3C-SiC [F-43m], Ga_{C}, +2 charge state with 3 unpaired e⁻, excluding scattering by free carriers by PBEsol (partly with r²SCAN force constants) + T-matrix and Boltzmann transport (remark: the same calculation in r2SCAN missed its lab check on dopants that give free carriers; the defect's scattering is probably a little low; leaves out scattering by the defect's spin or reorientation; may not be converged in the phonon mesh; rough, as it's largely extrapolated to long waves; from a small supercell, whose images affect the defect strongly) => lattice thermal conductivity at 300 K (1e21 defects/cm³) 68.2 W/(m K)